compound, symmetry, case, method, result
AlSb, P63/mmc, -2% biaxial strain in the (0001) plane, LDA, lowest zone-center optical phonon frequency (negative if imaginary) 96.25 cm^-1
NiCuGa2, I-4m2, -, r2SCAN, formation energy -0.2 eV atom⁻¹